clean RuAl(110) slab, Ru atom (bonded to 7 C, and to 2 Al of the surface) of intact adsorbed tricarbonyl(2,3-dimethylbutadiene)ruthenium, surface coverage 1.00 nm⁻²
functional: PBEsol ΔSCF on r2SCAN+rVV10 geometries
remark: not checked against measurements; at best metastable, as a reacted form is lower; less sure for a transition metal in a compound
core-level Ru 3d5/2 binding-energy shift (relative to Ru bonded to 7 C in gaseous Ru(dmbd)(CO)3, after adding the adsorbate-free surface's work function): -2.22 eV